Calculated properties

With SevenNet-l3i5+D3(BJ) (machine-learned potential), we obtain for Nb₂Sr₂BaO₈ (space group R3m) (remark: doubtful: the cell and its end members may not have kept one structure) a mixing enthalpy with respect to R3̄m Ba₃Nb₂O₈ and R3̄m Sr₃Nb₂O₈ of 19.27 meV per atom. Calculations on Nb₂SrBa₂O₈ (space group R3̄m) with DFT (PBEsol) (remark: doubtful: the cell and its end members may not have kept one structure) yield a mixing enthalpy with respect to R3̄m Ba₃Nb₂O₈ and R3̄m Sr₃Nb₂O₈ of 15.90 meV per atom.